First-principles data

Within LDA (VWN), a lutetium atom occupying a gold lattice site in Au3Cu [Pm-3m] (1 of 24 replaced) is found to have a DOS within ~0.4 eV of E_F of 0.324 states/eV per atom.
Within hybrid DFT (HSE06), a lithium atom occupying a palladium lattice site in Sr2Pd [I4/mmm] (1 of 9 replaced) is found to have a DOS within ~0.4 eV of E_F of 0.584 states/eV per atom.
La4O [R-3m] was studied in DFT (PBEsol), where its DOS within ~0.4 eV of E_F equals 1.075 states/eV per atom.
Within r²SCAN+SOC, an aluminum atom occupying a gallium lattice site in Mg14InGa [P4/mmm] (1 of 4 replaced) (remark: doubtful) is found to have a DOS within ~0.4 eV of E_F of 0.349 states/eV per atom.
A niobium atom occupying a germanium lattice site in A15 Mo3Ge (x_Nb = 12.5%) was studied in DFT (PBEsol), where its DOS within ~0.4 eV of E_F equals 0.564 states/eV per atom.
A mercury atom occupying an aluminum lattice site (11-fold site) in delta-Al3Ni2 (1 of 18 replaced) was studied in MS-PBEl, where its DOS within ~0.4 eV of E_F equals 0.307 states/eV per atom.
Within r²SCAN+D3(BJ), a neutral hafnium monovacancy (site 3 of 3) in Hf3Ta2S2Se8 [Cm] (supercell of 30 atoms) is found to have a DOS within ~0.4 eV of E_F of 0.217 states/eV per atom.
Within hybrid DFT (HSE06), a bismuth atom occupying a scandium lattice site in CrB-type ScSi (x_Bi = 12.5%) is found to have a DOS within ~0.4 eV of E_F of 0.374 states/eV per atom.